Calculated properties

Q: What does r2SCAN give for Ca₂TeO₅(100) surface [C2/c]?
A: The surface energy γ is 1.0 J m-2.

Task: estimate the r2SCAN result for the (103) surface of Sm3Mg2Al [P4/mmm].
Answer: surface energy γ 1.0 J m-2

Task: estimate the r2SCAN result for the (101) surface of Sr4Hf3O10 [I4/mmm].
Answer: surface energy γ 1.1 J m-2

Task: estimate the r2SCAN result for MgAl₂S₄(103) surface [I4̄].
Answer: surface energy γ 0.8 J m-2

Task: estimate the r2SCAN result for Ti₃C₂N(101̄2) surface [P3̄m1].
Answer: surface energy γ 1.6 J m-2

Task: estimate the r2SCAN result for the (010) surface of α-MnMoO4 [C2/m].
Answer: surface energy γ 0.4 J m-2

Task: estimate the r2SCAN result for V₅B₆(131) surface [Cmmm].
Answer: surface energy γ 3.2 J m-2

Q: What does r2SCAN give for Fe₅Ni₇(100) surface [C2/m]?
A: The surface energy γ is 2.5 J m-2.

Q: What does r2SCAN give for ScFe₆Ga₆(101) surface [Immm]?
A: The surface energy γ is 1.7 J m-2.

Task: estimate the r²SCAN+rVV10 result for YGa₂(101̄1) surface [P6/mmm].
Answer: surface energy γ 1.3 J m-2

Task: estimate the r2SCAN result for Cu₂MnI₄(101) surface [I4̄2m].
Answer: surface energy γ 0.1 J m-2

Q: What does r2SCAN give for the (210) surface of BaSrCaMoO6 [F-43m]?
A: The surface energy γ is 1.0 J m-2.

Task: estimate the r²SCAN+U result for K₄MnF₆(112̄0) surface [R3̄c].
Answer: surface energy γ 0.3 J m-2

Q: What does r2SCAN give for B₄C(010) surface [Cm]?
A: The surface energy γ is 3.8 J m-2.

Task: estimate the r2SCAN result for Mg₂Ni₂H₅(103) surface [P4/mmm] (non-spin-polarized).
Answer: surface energy γ 0.8 J m-2

Task: estimate the r2SCAN result for the (11-22) surface of BaZnO2 [P3121].
Answer: surface energy γ 0.9 J m-2

Q: What does r2SCAN give for chalcopyrite-type ZnSiP₂(100) surface?
A: The surface energy γ is 1.1 J m-2.

Q: What does r2SCAN give for ordered ScSe₀.₂₅S₀.₇₅(010) surface [Cmmm]?
A: The surface energy γ is 0.6 J m-2.

Task: estimate the r2SCAN result for Nd₃Cu₃Bi₄(321) surface [I4̄3d] (remark: may be polar).
Answer: surface energy γ 1.0 J m-2

Task: estimate the r2SCAN result for the (110) surface of fluorite-type SrCl2 [Fm-3m].
Answer: surface energy γ 0.3 J m-2

Q: What does r²SCAN+rVV10 give for CaSbS₂Br(100) surface [C2/m]?
A: The surface energy γ is 0.4 J m-2.

Task: estimate the r2SCAN result for TaPt₃(001) surface [Pmmn].
Answer: surface energy γ 1.9 J m-2

Q: What does r2SCAN give for FeCo₂Sn₃(100) surface [Pmma]?
A: The surface energy γ is 1.1 J m-2.

Task: estimate the r2SCAN result for the (110) surface of NbGaGe [Fdd2].
Answer: surface energy γ 1.7 J m-2